Compound & System & Functional & Result \\
\hline
surface reaction SiH4* → SiH3* + H* over Ru(0001) in the presence of 1.9 adsorbed acac groups per nm² & 1.59 nm² cell, acac: acetylacetonate & rev-vdW-DF2 & r(Si···H) of the scissile bond in the transition structure 2.14 Å; imaginary frequency of the transition state (magnitude, rigid slab) 222 cm-1; net Bader charge of the adsorbate at the transition state 0.17 e \\
Si3H8 + Cl → SiH3SiH2SiH2 + HCl reaction with all species adsorbed on Co/Si-terminated CoSi(100) & - & rev-vdW-DF2 & r(Si···H) of the scissile bond in the transition structure 2.75 Å; dTS(H-Cl), forming bond 1.54 Å; imaginary frequency of the transition state (magnitude, rigid slab) 745 cm-1; net Bader charge of the adsorbate at the transition state -0.08 e; zero-point energy correction to the forward activation energy -0.10 eV \\
loss of hydrogen to the surface, cyclo[C(CH2CH3)(SiH)CHCHCHCH]* → cyclo[C(CH2CH3)(Si)CHCHCHCH]* + H*, on Ni-terminated δ-Ni2Si(100) (axes b < a < c) & - & rev-vdW-DF2 & r(Si···H) of the scissile bond in the transition structure 2.19 Å; imaginary frequency of the transition state (magnitude, rigid slab) 327 cm-1; net Bader charge of the adsorbate at the transition state 0.02 e; zero-point energy correction to the forward activation energy -0.04 eV \\
reaction SiH* → H* + Si* on Si-terminated C49-TiSi2(021) (axes a < c < b) & - & rev-vdW-DF2 & r(Si···H) of the scissile bond in the transition structure 2.14 Å; imaginary frequency of the transition state (magnitude, rigid slab) 139 cm-1; net Bader charge of the adsorbate at the transition state -0.37 e; zero-point energy correction to the forward activation energy -0.07 eV \\